Calculated properties

Cs$_{3}$Ta$_{6}$Sn$_{2}$Sb$_{8}$ [R$\bar{3}$m, rhombohedral] by r²SCAN+rVV10 => net magnetization 0.00 Bohr magnetons per atom